Simulation summary

According to LDA, In2Al5GaSb2As6 (space group No. 42) (remark: doubtful: it includes the strain energy of another functional's geometry) has a mixing energy relative to InAl3SbAs3 and InGa3SbAs3 in the Pmm2 structure of -2.473 meV per atom.